DFT results

aqueous conversion of [Ge(HO2)2(OH)4]²⁻ (octahedral, singlet, ligand bound by 2 O, protonated at O ×2) to [Ge(HO2)(O2)(OH)3]²⁻ (trigonal bipyramidal, singlet, ligand bound by 2 O, protonated at O), balanced by liquid water; ligand, in any protonation state: peroxide by PBE0-D3(BJ)/SMD//B3LYP-D4 with no outer waters (remark: not checked against measurements) -> standard free energy change ΔG° at 25 °C 10.2 kJ mol⁻¹